DFT results

orthorhombic Ta$_2$Ag in Cmmm, no. 65; PET-MAD-S 1.6 (machine-learned potential); cell volume per atom 17.6 Å^3/atom
orthorhombic BaPbRu$_2$O$_6$ in Imm2, no. 44; PBE; net magnetic moment μ 0.38 μ_B/atom
orthorhombic Cu$_6$AlSn in Pmm2, no. 25; optB88-vdW; cell volume per atom 13.5 Å^3/atom
diamond cubic Si; WC; calculated smallest valence-to-conduction band gap at the same k-point 2.542 eV; vs experiment: smallest direct gap 3.35 eV (diamond structure, at Gamma point)
hexagonal Y$_2$ScAlO$_6$ in P$\bar{6}$m2, no. 187, +0.5% biaxial strain in the (0001) plane; PBEsol; unit cell dimension a 3.527 Å; lattice constant c 11.66 Å; density 4.571 g/cm^3; average nearest-neighbor distance 2.009 Å; d$_{min}$(Sc–first shell) 2.036 Å; longest Sc bond length in the first coordination shell 2.051 Å
hexagonal Sc$_2$YAlO$_6$ in P$\bar{6}$m2, no. 187; r²SCAN; unit cell dimension a 3.471 Å; lattice constant c 11.81 Å; density 4.066 g/cm^3; average nearest-neighbor distance 2.019 Å
rhombohedral Na$_2$VSi$_3$O$_9$ in R3, no. 146; PBE+U; cell volume per atom 13.5 Å^3/atom
tetragonal MoCSi in I4mm, no. 107; PBEsol; formation energy per atom 0.32 eV per atom